Crystal, Method, Remark, Migration barrier of the pair of substitutional Cl and a vacancy on Ru sites (along [1-100]) [eV], Migration barrier of the pair of substitutional Cl and a vacancy on Ru sites (along [11-2-6]) [eV], Migration barrier of the Cl interstitial or interstitialcy (along [1-100]) [eV], Migration barrier of the Cl interstitial or interstitialcy (along [11-2-6]) [eV]
diffusion of Cl along the (112̄1)[11̄00] symmetric tilt GB in hcp Ru, RPBE, the same calculation in r2SCAN missed its lab check, 2.10, 2.24, 0.81, 0.92